DFT results

When a nanosheet of H$_2$MnO$_2$ (both in-plane lattice constants changed by -1%) is calculated with DFT-HSE06, the valence band maximum below the vacuum level is 3.2 eV. We ran DFT-PBEsol on a sheet of GaSe (+1.5% biaxial strain in its plane) and found that its valence band maximum below the vacuum level is 5.8 eV. We ran DFT-r2SCAN on a nanosheet of Sn$_2$ZrSe$_6$ and found that its valence band maximum below the vacuum level is 6.2 eV. We ran HSE06@PBE on a nanosheet of ordered W$_{0.25}$Mo$_{0.75}$S$_2$ (+3% uniaxial strain along the shortest lattice vector) and found that its valence band maximum below the vacuum level is 6.0 eV. When a nanosheet of ordered WS$_{1.5}$Se$_{0.5}$ (uniaxial ΔL/L$_0$ = +1% along the in-plane direction orthogonal to a shortest lattice vector) is calculated with DFT-PBEsol (remark: doubtful), the valence band maximum below the vacuum level is 5.4 eV. We ran RPBE on a nanosheet of ZrTiSeS$_3$O$_2$ (both in-plane lattice constants changed by +4%) (remark: doubtful) and found that its valence band maximum below the vacuum level is 5.7 eV. We ran HSE06@PBE on a nanosheet of ordered Bi$_2$Se$_{0.5}$Te$_{2.5}$ (uniaxial ΔL/L$_0$ = +2.4% along the in-plane direction orthogonal to a shortest lattice vector) and found that its valence band maximum below the vacuum level is 5.6 eV. We ran PBE0@PBE on a nanosheet of Mo$_4$S$_3$O$_5$ (remark: doubtful) and found that its valence band maximum below the vacuum level is 6.1 eV. When a sheet of W2MoS4Se2 (+3% biaxial strain in its plane) is calculated with DFT-PBEsol (remark: doubtful), the valence band maximum below the vacuum level is 5.8 eV. We ran WC on a sheet of CoCl2 (+4% uniaxial strain along a shortest lattice vector) and found that its valence band maximum below the vacuum level is 6.3 eV. We ran DFT-PBE on a nanosheet of ZrSnS$_4$ (same cell size and shape as TiSnS$_4$) and found that its valence band maximum below the vacuum level is 6.3 eV. We ran r2SCAN+D3(BJ) on a nanosheet of SnS$_2$ (+4% uniaxial strain along the shortest lattice vector, other dimensions fixed) and found that its valence band maximum below the vacuum level is 7.2 eV. When a nanosheet of BiPTa$_2$O$_4$S$_4$ is calculated with LAK (remark: doubtful), the valence band maximum below the vacuum level is 6.6 eV. We ran revTPSS on a sheet of MoO3 (+2.4% biaxial strain in its plane) and found that its valence band maximum below the vacuum level is 8.7 eV. When a nanosheet of Y$_2$Sb$_4$Te$_9$ is calculated with DFT-PBEsol, the valence band maximum below the vacuum level is 5.2 eV. We ran PBE0@PBE on a nanosheet of BiSbSe$_2$Te (both in-plane lattice constants changed by +2%) and found that its valence band maximum below the vacuum level is 6.4 eV. We ran DFT-HSE06 on a nanosheet of HfSnS$_4$ and found that its valence band maximum below the vacuum level is 7.3 eV. We ran DFT-PBEsol on a nanosheet of GaTe (+1.5% uniaxial strain along the shortest lattice vector, other dimensions fixed) and found that its valence band maximum below the vacuum level is 5.3 eV. We ran DFT-PBEsol on a nanosheet of ordered BiSbSe$_{0.5}$Te$_{2.5}$ and found that its valence band maximum below the vacuum level is 5.2 eV. We ran DFT-PBEsol on a sheet of MoW3Se8 (+1% biaxial strain in its plane) and found that its valence band maximum below the vacuum level is 5.2 eV. We ran DFT-PBE on a nanosheet of WTeSe and found that its valence band maximum below the vacuum level is 4.8 eV. When a nanosheet of ZrSn$_2$S$_6$ (both in-plane lattice constants changed by -0.5%) is calculated with HSE06@PBE, the valence band maximum below the vacuum level is 7.2 eV. When a nanosheet of GeS$_2$ (uniaxial ΔL/L$_0$ = +1.5% along the in-plane direction orthogonal to a shortest lattice vector) is calculated with vdW-DF-cx, the valence band maximum below the vacuum level is 5.3 eV. When a nanosheet of SnSSe is calculated with DFT-PBEsol (remark: doubtful), the valence band maximum below the vacuum level is 6.3 eV.